Calculated properties

tetragonal SrC$_2$ [I4/mmm] / r²SCAN / ∂E$_g$/∂p: -66.0 meV/GPa / calculated bandgap volume deformation potential α$_V$: 3.36 eV / calculated volume deformation potential of the minimum direct band gap: 2.25 eV / B: 50.8 GPa
Ba$_3$CdTc$_2$O$_9$ [P-3m1] / r2SCAN shifted to the HSE06 gap / static refractive index n(0): 2.99 / high-frequency dielectric constant ε$_∞$: 8.95 / long-wavelength Δn: 1.325 / 589 nm birefringence: 0.582 / energy at which direct absorption first reaches 1 per micrometre: 1.49 eV / calculated blueshift of the absorption onset from the bandgap: 0.03 eV
Li$_4$CoPdO$_6$ [C2] / r2SCAN+U / ΔE$_f$: -1.6 eV/atom
Sc$_5$Rh$_4$Ir [P4/mmm] / r²SCAN / unscreened free-electron (Drude) plasma energy: 3.98 eV / lowest of the three principal unscreened plasma energies: 3.88 eV / position of the lowest plasmon resonance: 11.17 eV / −Re(ε)/Im(ε) at a wavelength of 633 nm: 0.69 / solar energy absorption of an opaque layer: 40 % / visible light transmission (VLT) through a 10 nm film: 45 %
Ta$_3$Te$_2$ [I4/mmm] / r2SCAN+rVV10 / color coordinate L*: 74 / CIELAB red-green coordinate a*: 0.00 / b* value: 3 / chroma C*: 3
Cd$_3$GeBr$_8$ [R-3m] / r2SCAN+rVV10 shifted to the HSE06 gap / RI at 589 nm (polarization ⊥ c): 2.20 / index of refraction for c-polarized light (589 nm): 2.15
Ga5Sn4 [I4/mmm] / r²SCAN / main component V$_{zz}$ of the EFG tensor at Sn: -2.88 ×10²¹ V/m² / (V$_{xx}$ − V$_{yy}$)/V$_{zz}$ at the Sn site: 0.47
TaPt$_2$Cu$_2$ [C2/m] / r²SCAN / volume-normalized absorption cross section of a small nanosphere in water (400–700 nm): 9.9 μm²/μm³ / volume-normalized absorption cross section of a small nanosphere in water (700–1350 nm): 3.4 μm²/μm³
Hf$_2$Ni$_3$Al [P6$_3$/mmc] / r²SCAN / real part of the dielectric constant at a wavelength of 633 nm: -1.0 / imaginary part of the relative permittivity at 633 nm: 25
Rb$_3$Nb$_3$O$_6$(BO$_3$)$_2$ [P31m] / HSE06 / calculated E$_{gap}$: 4.1 eV
Cr4GaC2As [P-6m2] / r²SCAN / Ga magnetic moment: 0.10 μ_B / As magnetic moment: -0.13 μ_B
CaCrP$_2$O$_7$ [P2$_1$/c] / r2SCAN+U / calculated minimum direct band gap: 1.98 eV